Simulation summary

| crystal | space group | system | method | remark | result |
|---|---|---|---|---|---|
| PdRu3SiGe3 | Pm | - | r2SCAN | - | electronic density of states near the Fermi level (within about 0.2 eV) 0.426 states/eV per atom |
| NbRuBa₂O₆ | P4/mmm | +1% strain applied along the [110] axis | r2SCAN | - | average lateral strain -0.263 % |
| TaWMo2 | P2/m | +2% biaxial strain in the (001) plane | r2SCAN | - | electronic density of states near the Fermi level (within about 0.2 eV) 0.401 states/eV per atom; mean carrier speed at the Fermi energy 7.385 10⁵ m/s |
| PdPt₃GeSi₃ | Pm | -3.6% strain applied along the [010] axis | PBEsol | - | electronic density of states near the Fermi level (within about 0.2 eV) 0.251 states/eV per atom; E_strained − E_unstrained 8.223 meV/atom; σ (uniaxial, tension positive) -4.545 GPa |
| CuAu-ordered AlGaN₂ | - | +4.5% shear deformation between [110] and [001] | GW (G0W0@PBE) | - | calculated lowest direct bandgap 3.924 eV |
| lead nickel tungstate (Pb₂NiWO₆) | Fm-3m | -1% strain applied along the [001] axis | PBEsol | doubtful | m_e* 0.70 m₀ |
| BiAl₂As | P-4m2 | - | LDA | - | bulk modulus B_0 57 GPa |
| half-Heusler PtTiGe | F-43m | +1.6% (001) biaxial strain, out-of-plane dimension fixed | WC | - | harmonic mean of the directional hole effective masses 0.634 m₀ |
| Ga₄CaBaO₈ | Imm2 | +2% (001) biaxial strain, out-of-plane dimension fixed | PBEsol | - | E_strained − E_unstrained 6.098 meV/atom; mean biaxial stress (tension positive) 3.698 GPa |
| Hf₂TiO₆ | C222 | +3.6% shear deformation between [100] and [010] | HSEsol | - | calculated bandgap 5.98 eV |
| Al3P2As | P3m1 | +0.75% biaxial strain in the (10-10) plane | GFN1-xTB (tight binding) | without LO-TO splitting | top zone-centre optical mode 405 cm^-1 |
| In8Te3Se3S2 | Pm | - | rSCAN | doubtful: it includes the strain energy of another functional's geometry | heat of formation -0.58 eV/atom |
| Bi₂Sn₄Cu₅Au | Cm | - | r2SCAN | - | volume per atom 20.3 A^3/atom |
| PbSb2Te4 | R-3m | +4.5% biaxial strain in the (0001) plane | rev-vdW-DF2 | - | E_strained − E_unstrained 24.30 meV/atom; mean biaxial stress (tension positive) 2.508 GPa |
| W₄S₃Se₅ | Cm | (100) biaxial strain, ε = -1.5% | PBE+D3(BJ) | - | harmonic mean of the directional hole effective masses 0.829 m₀; E_strained − E_unstrained 7.224 meV/atom; mean biaxial stress (tension positive) -4.090 GPa |
| ZrFePd | Imma | - | SCAN | doubtful: it includes the strain energy of another functional's geometry | heat of formation -0.43 eV/atom |